formula  symmetry  system  theory  remark  result  experimental value
KRbAu2  Fm-3m  neutral Rb-on-K antisite, 32-atom cell  r2SCAN  -  average outward displacement of the defect's nearest neighbors 0.055 angstrom; largest displacement of a host atom 0.055 angstrom  -
Ni2AlSb  Pmm2  (110) surface, 4.8 Å film  PBE  -  mean density of states in a window of roughly ±0.2 eV centred on EF 0.694 states/eV per atom  -
Ti₃Pb  #194  (0001) facet, slab thickness = 4.7 Å  r2SCAN  -  vacuum work function 4.15 eV  -
B19 MgCd  -  mercury incorporated on the cadmium sublattice (Hg_{Cd}), substituted fraction x = 1/16  TPSS  doubtful  mean density of states in a window of roughly ±0.4 eV centred on EF 0.287 states/eV per atom  -
Ge₃N₄  #220  neutral germanium monovacancy (V_{Ge}), 28-atom supercell  PBEsol  -  average outward displacement of the defect's nearest neighbors -0.006 angstrom; largest displacement of a host atom 0.102 angstrom  -
SnGe₃  #160  indium incorporated on the germanium sublattice (In_{Ge}) (next to 1 Ge and 3 Sn), substituted fraction x = 1/21  r2SCAN  -  mean density of states in a window of roughly ±0.4 eV centred on EF 0.131 states/eV per atom  -
CoFe  #65  (010) facet, slab thickness = 6.0 Å  LDA  -  magnetization M 2.27 μB per atom  -
BiSbSeTe₂  #10  nanosheet, N = 2 layers  rev-vdW-DF2  -  E_vac − E_VBM 5.20 eV  -
delafossite CuInO₂  #166  (112̄0) facet, slab thickness = 6.7 Å  PBE  -  E_vac − E_VBM 4.77 eV  -
MgZnO₂  #8  -  PBE  -  lattice constant a 21.65 angstrom; b lattice parameter 3.302 angstrom; c lattice constant 5.695 angstrom; lattice parameter β (conventional cell) 105.1 °  -
LiAg  -  (001)-oriented film, thickness of about 9 Å, with substitution of the outermost Ag by Cd  PBE  -  ⟨dNN⟩ 2.785 angstrom; vertical height h between the lowest and highest atoms 7.943 angstrom; distance from a substituted site to the nearest host atom in the film 2.847 angstrom  -
GeSb₂Se₂Te₂  #160  nanosheet, layer count 1  PBEsol  doubtful  E_vac − E_VBM 4.95 eV  -
rocksalt AgCl  #225  (001) facet, slab thickness = 14.0 Å  PBEsol  -  E_vac − E_VBM 5.56 eV  AgCl (Fm-3m): ionisation energy 7.55 eV (UPS)
CrMnTe₂  #164  (101̄0) facet, slab thickness = 3.5 Å  PBEsol  -  ⟨dNN⟩ 2.745 angstrom; slab thickness between the outermost nuclei 2.251 angstrom; shortest interatomic distance d_min 2.742 angstrom  -
GeSnC₂  #160  (112̄0) facet, slab thickness = 5.1 Å  WC  -  mean density of states in a window of roughly ±0.2 eV centred on EF 0.274 states/eV per atom  -
W₂MoSi₆  #21  (001) facet, slab thickness = 19.9 Å  PBEsol  -  vacuum work function 4.21 eV  -